Computed values

zinc-blende GaAs (F-43m), O on As's site next to Te on As's site, charge +1, spin 1/2, about C1 symmetry, nucleus: As with 4 Ga at 2.44 to 2.46 Å, 2.46 Å from the atom with the most spin; r²SCAN on HSE06 geometries (remark: this charge is never the stable one; the isotropic part lacks core polarization; in a test radical the isotropic part was over 25% off the all-electron value); A_iso(⁷⁵As): 87.4 MHz; axial hyperfine interaction parameter b for ⁷⁵As (where A∥ = a + 2b): 14.9 MHz